DFT results

crystal & symmetry & case & method & remark & result \\
\hline
vapor-phase ligand metathesis of SiH2ClCH3 with AlH3 giving SiH3Cl and AlH2(CH3) & - & - & ωB97X-D3(BJ) & - & reaction entropy ΔSr (298 K, 1 bar) 16.2 J/(mol K); zero-point energy correction to the reaction enthalpy 0.8 kJ mol⁻¹ \\
the reaction Sc(MeCp)3* → Sc(MeCp)2* + (MeCp)* on Al/Sc-terminated Al3Sc(111) precovered with 6.9 CH3 per nm² & - & 2.03 nm² cell & harmonic transition-state theory on optB88-vdW//rev-vdW-DF2 & the same calculation in rev-vdW-DF2 missed its lab check on clean surfaces' barriers; only an estimate, as no saddle converged; may be too fast, as any rise to the separated fragments isn't counted & base-10 logarithm of the forward reaction rate constant in s⁻¹ at 200 °C -7.7; base-10 logarithm of the forward reaction rate constant in s⁻¹ at 300 °C -4.1; base-10 logarithm of the forward reaction rate constant in s⁻¹ at 400 °C -1.6; log10 of the probability of reaction per impinging gas molecule at 300 °C, provided the layer does not block it -16.3 \\
cubic Sc2O3 & No. 206 & Ta substituting for Sc, Wyckoff position 24d, coordinated by 6 O at an average distance of 2.12 Å & hybrid DFT (HSE06) & a charge may not be stable & ZPL (h⁺ capture at q = +1) 4.66 eV; lattice reorganization energy λ (h⁺ capture, initial q = +1) 1.03 eV; mean phonon energy Eph for capture of a hole by the +1 charge state 82 meV; lower-bound estimate of the Huang–Rhys parameter S for hole trapping in charge state +1 12.6; classical barrier ΔEb for non-radiative hole capture in the +1 charge state 3.17 eV; peak photon energy emitted if hole capture by the +1 charge state is radiative 3.62 eV \\
In2O3 (Ia-3) with Ge on 1.56% of the In sites (4.8×10²⁰ cm⁻³) & - & periodic array of neutral dopants, site beside 6 O, at the undoped r2SCAN lattice, site symmetry -3, no spin-orbit coupling & DFT (r2SCAN) & not checked against measurements; another form is close in energy, and other methods may prefer it & number of conduction-band electrons per donor 1 \\
amorphous indium gallium zinc oxide with an atomic ratio of In:Ga:Zn = 3:2:1 & - & O atom (bonded to 2 In, 1 Ga and 1 Zn at 1.90 to 2.28 Å) (the higher in coupling of 2 such), quenched, defect-free, sample ID 5 & LAK on r²SCAN geometries & such values missed their lab check; a learned potential made the glass & ¹⁷O quadrupolar coupling constant C_Q -2.56 MHz \\
amorphous GaZnO_x (Ga/Zn = 2/1) & - & O atom (neighbours Ga at 1.81 Å (which has 3 O), Zn at 1.92 Å (4 O), Zn at 1.95 Å (4 O); 2.14 Å from the defect) at an O vacancy (charge +1; the missing O was bonded to 2 Ga and 1 Zn; nearest metals Ga at 1.7 Å, Ga at 1.8 Å, Zn at 2.1 Å, Zn at 3.1 Å and Ga at 3.3 Å) & HSE06 on r²SCAN geometries & a learned potential made the glass; this form is never the stable one in HSE06 & site-projected s spin magnetisation (PAW sphere) 0.008 electrons; spin-up minus spin-down p occupancy of the atom's PAW sphere 0.078 electrons \\
oxidation of the Si–Ge bond in the SiGe cluster model SiF3-Ge(SiH3)3 by HO2⁻ in water & - & explicit solvation by 3 extra waters, 1 molar etchant, oxidation in more than one elementary step & ωB97M-V/C-PCM//B3LYP-D4 & this method missed its lab check; the change with temperature is unreliable; ωB97M-V's barriers for Ge and SiGe are far above those from measured etch rates & log10 of the Eyring rate constant per bond (s⁻¹) at 80 °C and 1 M etchant 7.6 \\
clean GaP (110) & - & reaction Mg(C5H5)2(g) → MgC5H5* + C5H5* (dissociative adsorption; MgC5H5 goes to the Ga atom and C5H5 to the P atom) at two top atoms that face each other across a trough (bare Ga and bare P), slab model with a 1.25 nm² lateral cell & RPBE//r²SCAN+rVV10 & r2SCAN+rVV10 missed its lab check on barriers; the saddle covers only part of the step & activation barrier, largest rise from a minimum to a saddle 1.37 eV; ETS relative to separated reactants 1.64 eV; reverse barrier (from the adsorbed state) 0.18 eV; overall activation energy, largest rise from any state to a later one 1.64 eV \\
reaction of PtF6 with H2O2 to form Pt(OOH)F5 and HF in the gas phase & - & - & PW6B95-D3(BJ)//ωB97X-D3(BJ) & the same calculation in ωB97M-V missed its lab check on transition metals' reaction enthalpies; a species has a lower, rearranged form; strong spin-orbit coupling is left out & heat of reaction ΔH at 298 K -177.1 kJ mol⁻¹ \\
an O vacancy in amorphous In-Ga-Zn oxide (In:Ga:Zn = 1:3:6) & - & 154-atom sample no. 8 & HISS + transition-state theory with r²SCAN prefactors & a learned potential made the glass; not checked against measurements & Ea from an Arrhenius fit of the defect diffusivity over 100–400 °C, charge state +2 1.01 eV; log₁₀(D₀ / cm² s⁻¹) for charge state +2, 100–400 °C -1.8 \\
NbN & Fm-3m & in shear on (111) along [1-10], other stresses relaxed & DFT (r2SCAN) & in r2SCAN the structure is unstable, or nearly so, even before it's strained & d_min(Nb–N) at peak stress (neighbor pairs of the unstrained lattice) 2.16 Å; largest separation of initially neighbouring niobium and nitrogen atoms at the highest stress reached 2.26 Å \\
Rh(C5H5)(cyclo[CCH2CH2CHCHCH2CH2CH]) on Rh(100) & - & - & optB88-vdW//rev-vdW-DF2 & the same calculation in rev-vdW-DF2 missed its lab check; an adsorbate's ring lies on the surface, and has nearly left its metal & formation energy w.r.t. Rh(s) + CH4(g) + H2(g) 10.52 eV \\
GaAs & - & Mo interstitial, overall spin moment 1 μB when the defect charge is +1, 0 μB when it is 0 & HISS & such values missed their lab check & Eem^vert (e⁻ capture, initial q = +1) 0.44 eV; vertical electron photoionization energy of the defect in charge state 0 0.80 eV; vertical emission energy for recombination of a valence band hole with the defect in charge state 0 0.92 eV; E_opt (vertical), hole photoionization to the valence band from charge +1 1.28 eV \\
Al3Y & P63/mmc & interstitial C next to a vacancy of Al & r²SCAN + defect scattering theory & not checked against measurements; probably only metastable against splitting into two defects; another form has nearly the same energy & direction-averaged residual resistivity per atomic percent in the dilute limit 34.7 μΩ cm per at.%; dρ_0,a/dc (c → 0) 42.1 μΩ cm per at.%; c-axis residual resistivity per atomic percent in the dilute limit 19.9 μΩ cm per at.% \\
hydroxylated HfO2(-111) of the monoclinic phase, with 2.3 terminal and 2.3 bridging OH groups per nm² & - & reaction O-H* + ZnMe2 → O-ZnMe* + CH4 (first ligand exchange), simulation box cross-sectional area: 1.31 nm2 & RPBE//r²SCAN+rVV10 & not checked against measurements; the reference surface relaxed to a lower form & ΔE from infinitely separated reactants to infinitely separated products -0.48 eV; reaction energy from isolated reactants to adsorbed products (before desorption) -0.37 eV; ΔE_des (gaseous product) -0.11 eV \\
amorphous InZnO_x (In/Zn = 1/5) & - & O atom (bonded to 1 In and 3 Zn; 3.15 Å from the defect) at interstitial H (charge -1; as H on metal; nearest metals Zn at 1.6 Å, Zn at 1.8 Å, Zn at 2.2 Å, Zn at 3.3 Å and Zn at 3.3 Å) & DFT (r2SCAN) & such values missed their lab check; a learned potential made the glass; usually not the lowest form at this charge; includes a lasting rearrangement of the glass & ¹⁷O quadrupolar coupling constant C_Q -2.15 MHz; quadrupolar asymmetry parameter ηQ 0.89 \\
cubic Mo & No. 229 & freestanding (111) thin film (t = 1.18 nm), slab of 13 atomic layers, ordered H adlayer (5.8 atoms/nm²) on the top surface & DFT (r2SCAN) & not checked against measurements & adsorption energy per H atom relative to ½ H2 (negative = bound, no ZPE) -0.68 eV \\
h-BN & - & C substituting for N complexed with C substituting for N, at the measured lattice, charge -1, spin 1/2, about C2v symmetry, nucleus: B with 2 N at 1.45 to 1.46 Å and 1 C at 1.48 Å, 1.48 Å from the atom with the most spin, mean of 2 alike & r²SCAN on HSE06 geometries & in a test radical the isotropic part was over 25% off the all-electron value & a_iso(¹¹B) -10.6 MHz; A_dip(¹¹B) (A∥ = A_iso + 2A_dip) -1.72 MHz \\
Si dopant at the fcc-Cu Σ19[1-10](331) STGB & - & 1.11 nm² per solute atom & DFT (r2SCAN) & this method missed its lab check & E_seg at the most favorable segregation site, relative to a substitutional site in bulk Cu (negative if bound) -0.21 eV \\
hexagonal Ru & No. 194 & randomly distributed substitutional Pd on Ru sites, N_defects/N_sites = 12.0/100, static ions, directional average & PBEsol + Kubo-Greenwood & - & electrical resistivity in the T → 0 limit 23.6 μΩ-cm; residual electrical resistivity normalized by defect concentration 2.0 μΩ cm per % of sites \\
the reaction AlH(EtCp)* → AlH* + (EtCp)* on Al/Ir-terminated IrAl(110) & - & - & harmonic transition-state theory on optB88-vdW//rev-vdW-DF2 & the same calculation in rev-vdW-DF2 missed its lab check on barriers; an adsorbate's ring lies on the surface, and has nearly left its metal & base-10 logarithm of the forward reaction rate constant in s⁻¹ at 200 °C 9.8; base-10 logarithm of the forward reaction rate constant in s⁻¹ at 300 °C 10.5; base-10 logarithm of the forward reaction rate constant in s⁻¹ at 400 °C 10.9 \\
monoclinic ZrO2 & No. 14 & S substituting for O, charge +3, spin 1/2, on the O site with 3 Zr at a mean 2.09 Å, about C1 symmetry, nucleus: Zr with 7 O at 2.02 to 2.38 Å, 3.46 Å from the atom with the most spin & hybrid DFT (HSE06) & this charge is never the stable one & ⁹¹Zr nuclear quadrupole coupling constant (NQCC) 35.7 MHz; electric field gradient asymmetry parameter 0.77; Voronoi spin population of the atom 0.007 electrons; l = 0 projected spin population in the atom's PAW sphere 0.001 electrons; site-projected net spin of p character (PAW sphere) 0.001 electrons; d-orbital spin population in the atom's PAW sphere 0.004 electrons \\
cubic Al2Pt & No. 225 & In diffusion via vacancies, replacing aluminum, with an aluminum-site vacancy as its partner & PBEsol on r²SCAN geometries & not checked against measurements & impurity–vacancy binding energy (positive if attractive) 0.18 eV \\
ZrHfO4 & No. 7 & O self-interstitial complexed with Ta substituting for Hf, atomically ordered alloy, global-minimum geometry for each charge state q & DFT (r2SCAN) & the supercell may bias an open shell's anisotropy; not checked against measurements & min eig(Pij), elastic dipole tensor, q = -2, EF − E_VBM = 0 (positive for expansion) 1.0 eV; intermediate principal value of the force dipole tensor (elastic dipole, positive for dilation of the crystal) in the -2 charge state, EF at the valence band top 5.4 eV; maximum principal elastic dipole, charge -2, EF − E_VBM = 0 (positive for expansion) 18.2 eV \\
amorphous InGaO_x (In/Ga = 1/5) & - & O atom (bonded to 1 In and 2 Ga; 3.83 Å from the defect) at an O vacancy (charge 0; the missing O was bonded to 3 Ga; nearest metals Ga at 1.9 Å, Ga at 2.2 Å, Ga at 2.4 Å, Ga at 2.6 Å and Ga at 3.9 Å) & DFT (r2SCAN) & not checked against measurements; a learned potential made the glass; with the core hole its sign may differ & O 1s binding energy shift without final-state effects, relative to the O average in the defect-free film -0.06 eV; initial-state contribution to the O 1s binding energy shift, referenced to the same atom with no defect present -0.01 eV \\
an adlayer of atomic N on Si/Ti-terminated Ti5Si3(0001) & - & 1.44 nm² cell & r²SCAN+rVV10//rev-vdW-DF2 & not checked against measurements; the surface itself rearranges; run without spin, with rev-vdW-DF2's change with spin added; may be far too high, as forms that rebuild the surface were set aside & average formation energy per adsorbate at a coverage of 16.7 nm⁻², relative to gas-phase N2 -1.69 eV \\
OH⁻-induced Si–O bond scission in Si(CH3)F2–OSiH3 (low-k OSG cluster model) in aqueous solution & - & 1 M etchant, 3 more waters treated explicitly, associative channel & PBE0-D3(BJ)/SMD//B3LYP-D4 & this method missed its lab check & Gibbs free energy barrier at 25 °C (largest rise from the reactants or any preceding minimum) 43.3 kJ mol⁻¹; log10 of the Eyring rate constant per bond (s⁻¹) at 25 °C and 1 M etchant 5.2 \\
the reactant complex of the gas-phase abstraction Ru(MeCp)2 + CH3 → Ru(cyclo[C(CH2)CHCHCHCH])(MeCp) + CH4 & - & doublet & ωB97M-V//ωB97X-D3(BJ) & not checked against measurements & ΔH(298 K) relative to separated reactants -0.8 kJ mol⁻¹ \\
amorphous InGaZnO4 (cooled at 3 K/ps) & - & O atom (bonded to 2 In and 1 Ga; 3.21 Å from the defect) at an O vacancy holding two H (charge +2; as one H on metal and a hydroxyl; the missing O was bonded to 2 In and 2 Zn; nearest metals In at 2.1 Å, In at 2.1 Å, Zn at 2.2 Å, Zn at 2.5 Å and Ga at 3.4 Å) & HSE06 on r²SCAN geometries & such values missed their lab check; a learned potential made the glass & ¹⁷O quadrupolar coupling constant C_Q 4.04 MHz \\
bare TiN(100) & - & N atom (in C9H17HfN2; bonded to 2 C and Hf, and to Ti of the surface; one of 2 alike) of the adsorbed product of the step HfCp(NMe2)3 → Hf(C5H5)(NMe2)2* + NMe2*, coverage 0.86 per nm² & r²SCAN ΔSCF on r²SCAN+rVV10 geometries & not checked against measurements; the program warned about the relaxation's electronic state; the product may have lower forms & initial-state part of the N 1s shift (relative to N bonded to 2 C and Hf in gaseous HfCp(NMe2)3, a mean over 3 such atoms, after adding the adsorbate-free surface's work function) 1.04 eV \\
OH- and H-capped Si0.5Ge0.5(100) (OH on the Si, H on the Ge of each dimer, on alternate sides of the row) & - & reaction O-H* + AlMe3 → O-AlMe2* + CH4 (first ligand exchange), slab model with a 1.22 nm² lateral cell & transition-state theory on HSE06-D3(BJ)//r²SCAN+rVV10 & r2SCAN+rVV10 missed its lab check on barriers; one random arrangement of the alloy & base-10 logarithm of the rate constant (s⁻¹) at 100 °C, with the adsorbed state as the initial state 6.2; base-10 logarithm of the rate constant (s⁻¹) at 200 °C, with the adsorbed state as the initial state 7.7; base-10 logarithm of the rate constant (s⁻¹) at 300 °C, with the adsorbed state as the initial state 8.7; base-10 logarithm of the rate constant (s⁻¹) at 400 °C, with the adsorbed state as the initial state 9.4 \\
self-trapped holes (a peroxide at charge +2) in amorphous In-Ga-Zn oxide (In:Ga:Zn = 2:3:1) & - & in a few-Å radius around an O site at the VB edge, original nearest neighbors Ga 1.90 Å, Zn 1.96 Å, In 2.09 Å & DFT (r2SCAN) & a learned potential made the glass; not checked against measurements, and a related check on crystals missed; a single hole may be bound too weakly; one site in one model & (+2/+1) level's depth below the conduction band minimum 1.00 eV; (+2/+1) level relative to the valence band maximum 0.68 eV \\